Compound & Symmetry & Case & Theory & Remark & Substitution energy [eV] \\
\hline
TiCr2 & Fd-3m & Be substituting for Cr, 1 in 16 & BEEF-vdW & doubtful: it includes the strain energy of another functional's geometry & 0.58 \\